- InGaZnO4 (amorphous, 6.9 surface OH per nm²), Sn atom (in C3H10NOSn; bonded to O, C and N, and to 2 O of the surface) of the adsorbed product of the step O-SnMe(NMe2)2* + H2O → O-SnMe(NMe2)(OH)* + HNMe2 (earlier: SnMe(NMe2)3 binds at O-H and loses NMe2 as HNMe2), surface concentration Γ = 0.86 nm⁻²: r2SCAN ΔSCF on r2SCAN+rVV10 geometries (remark: its lab check passed, but had no case like this; one small patch, and a learned potential made the glass; the surface is metastable, as it has a lower form; its calibration, in a metal, may not carry over; the product may have lower forms) Sn 3d5/2 core ionization energy (relative to the vacuum level of the surface with no adsorbate, calibrated using one experimental peak) 491.63 eV